Computed values

[rev-vdW-DF2] α-cristobalite SiO2(101) with 4.9 single silanols per nm², band of the bend of OH bonded to Hf (one mode per cell) at the reacting site after the step O-HfCl(OH)2* + H2O → O-Hf(OH)3* + HCl (earlier: HfCl4 binds at O-H and loses Cl as HCl, then H2O replaces the grafted group's Cl with OH, releasing HCl (twice)), 1.6 nm² cell (remark: not checked against measurements; the product may have lower forms; less sure, as it couples to atoms that were held): I_IR per cell (E ⊥ surface) = 9.6 km/mol
[DFT-PBEsol] H–Si(100)(2×1) with one Si–H bond per dimer atom, band of the C-H stretch of CH bonded to two C (4 modes per cell) at the reacting site after the step Si-H* + CoCp2 → Si-C5H5* + CoH(C5H5), 1.2 nm² cell (remark: not checked against measurements; the product may have lower forms): I_IR per cell (E ⊥ surface) = 1.0 km/mol